Simulation summary

| formula | space group | theory | inverse range of the screening [Å⁻¹] |
|---|---|---|---|
| Ba23HgSb8(BO3)8 | P3m1 | a fit to the RPA's screening (on r²SCAN's bands) | 1.20 |
| ordered Mg0.5Hg0.5SiP2 | I-4 | a fit to the RPA's screening (on r²SCAN's bands) | 1.23 |
| Ga2AlN3 | Imm2 | a fit to the RPA's screening (on r²SCAN's bands) | 1.41 |
| magnesium metavanadate | P-31m | a fit to the RPA's screening (on r²SCAN's bands) | 1.40 |
| MgHgSi2N4 | I-4 | a fit to the RPA's screening (on r²SCAN's bands) | 1.42 |
| AlVN2 | P63/mmc | a fit to the RPA's screening (on r²SCAN's bands) | 1.53 |
| hexagonal La2O3 | P-3m1 | a fit to the RPA's screening (on r²SCAN's bands) | 1.41 |
| Ca2PN3 | Cmce | a fit to the RPA's screening (on r²SCAN's bands) | 1.42 |